Q: What does r2SCAN+rVV10 give for Hg24Zn7NbSe32 in I-42m (remark: the magnetic order is undecided)?
A: The largest atomic moment is 1.08 μB, the magnetisation is 0.01 T, the size of the spin polarisation at Fermi level is 8 % and the lead of parallel spins over the best other order is 0.0 meV per magnetic atom.